Simulation summary

LiMnIn2Br5 (space group Cmc21) / r2SCAN+U+rVV10 / VB1–VB2 splitting in the spin channel of the VBM: 0.40 eV